Simulation summary

At the r2SCAN meta-GGA level, the (11-20) surface of MoWN2 (P-6m2) (4.3 Å film) shows an average DOS within approximately ±0.2 eV of the Fermi level of 0.621 states/eV per atom.
At the DFT (PBEsol) level, the (001) surface of Nb3CN2 (Immm) (4.7 Å film) shows an average DOS within approximately ±0.2 eV of the Fermi level of 0.528 states/eV per atom.
At the rev-vdW-DF2 level, a sheet of Hf2SSeTe2 (Pm) (1 layer) shows an average DOS within approximately ±0.2 eV of the Fermi level of 0.177 states/eV per atom.
According to DFT (PBEsol), orthorhombic CoNiSi2 (cobalt nickel silicide) (Pmn21) has an average DOS within approximately ±0.2 eV of the Fermi level of 0.319 states/eV per atom.
At the WC level, monoclinic Pt-Au-Ag compound Pt2AuAg(010) surface (C2/m) (d_slab = 7.0 Å) shows an average DOS within approximately ±0.2 eV of the Fermi level of 0.741 states/eV per atom.
According to vdW-DF, C49 Ge2Hf(001) surface (d_slab = 7.5 Å) (remark: doubtful) has an average DOS within approximately ±0.2 eV of the Fermi level of 0.363 states/eV per atom.
According to r2SCAN meta-GGA, the (10-10) surface plane of trigonal HfW5N6 (hafnium tungsten nitride) (P-31m) (d_slab = 13.0 Å) has an average DOS within approximately ±0.2 eV of the Fermi level of 0.507 states/eV per atom.
At the PBE+D3(BJ) level, NbMo2S6 (Cm) shows an average DOS within approximately ±0.2 eV of the Fermi level of 0.368 states/eV per atom.
At the DFT (PBE) level, the (100) surface plane of monoclinic NbWSi4 (niobium tungsten silicide) (C2/m) (d_slab = 16.1 Å) shows an average DOS within approximately ±0.2 eV of the Fermi level of 0.447 states/eV per atom.
According to r2SCAN meta-GGA, hexagonal GeSiW2(11-20) surface (P-6m2) (d_slab = 9.4 Å) has an average DOS within approximately ±0.2 eV of the Fermi level of 0.505 states/eV per atom.
According to DFT-LDA, the (010) surface of FePdNi (Imm2) (5.3 Å film) has an average DOS within approximately ±0.2 eV of the Fermi level of 1.243 states/eV per atom, a spin polarisation near the Fermi level of -67.67 % and a largest atomic spin magnetic moment of 2.981 μB.
At the PW91 level, cubic Li (Fm-3m) shows an average DOS within approximately ±0.2 eV of the Fermi level of 0.494 states/eV per atom and an avg. Fermi velocity vF of 7.972 10⁵ m/s.
According to DFT (PBEsol), orthorhombic Ta-Mo compound TaMo(100) surface (Cmmm) (d_slab = 11.2 Å) has an average DOS within approximately ±0.2 eV of the Fermi level of 1.166 states/eV per atom.
At the DFT (PBE) level, a (110)-oriented film of Co-Al compound CoAl (roughly 10 Å in thickness, outermost Al sites occupied by Ti) shows an average DOS within approximately ±0.2 eV of the Fermi level of 0.880 states/eV per atom.
At the DFT (PBEsol) level, the (010) surface of CoNi3Si2 (P21/m) (3.7 Å film) shows an average DOS within approximately ±0.2 eV of the Fermi level of 1.119 states/eV per atom.
According to vdW-DF-cx, WMoSi4 (Cmmm) has an average DOS within approximately ±0.2 eV of the Fermi level of 0.079 states/eV per atom.
At the DFT (PBEsol) level, the (101) surface plane of tetragonal Hf2Ge (hafnium germanide) (I4/mcm) (d_slab = 10.3 Å) shows an average DOS within approximately ±0.2 eV of the Fermi level of 0.630 states/eV per atom.
At the DFT (PBE) level, orthorhombic GeNi(001) surface (Pnma) (d_slab = 8.5 Å) (remark: doubtful) shows an average DOS within approximately ±0.2 eV of the Fermi level of 0.470 states/eV per atom.
At the DFT (PBEsol) level, a (001)-oriented film of CaSi (calcium silicide) (roughly 8 Å in thickness, outermost Ca sites occupied by Ba) shows an average DOS within approximately ±0.2 eV of the Fermi level of 0.518 states/eV per atom.
At the DFT-LDA level, hexagonal C2NbSi(10-10) surface (P63mc) (d_slab = 13.8 Å) shows an average DOS within approximately ±0.2 eV of the Fermi level of 0.279 states/eV per atom.
At the revPBE level, the (001) surface of rutile VO2 (P42/mnm) (8.2 Å film) shows an average DOS within approximately ±0.2 eV of the Fermi level of 0.489 states/eV per atom.
According to DFT (PBEsol), the (110) surface of Au5Ag (C2/m) (5.4 Å film) has an average DOS within approximately ±0.2 eV of the Fermi level of 0.257 states/eV per atom.
According to PBE+D3(BJ), an isolated sheet of monoclinic TaWSe4 (tantalum tungsten selenide) (C2/m) (thickness of 2 layers) has an average DOS within approximately ±0.2 eV of the Fermi level of 0.537 states/eV per atom.
According to DFT (PBEsol), hexagonal CGe3(11-20) surface (P-6m2) (d_slab = 3.6 Å) has an average DOS within approximately ±0.2 eV of the Fermi level of 0.296 states/eV per atom.